First-principles data

Calculations on an O atom (bonded to 1 In, 2 Ga and 1 Zn; 3.86 Å from the defect) at an O vacancy holding one H (charge +1; as H on metal; the missing O was bonded to 2 Ga and 2 Zn; nearest metals Zn at 1.7 Å, Ga at 1.7 Å, Ga at 2.3 Å, Zn at 2.6 Å and Zn at 3.6 Å) in amorphous InGaZnO4 (a-InGaZnO4) with HSE06 on r2SCAN geometries (remark: such values missed their lab check; a learned potential made the glass) yield a C_Q(¹⁷O) of 3.78 MHz.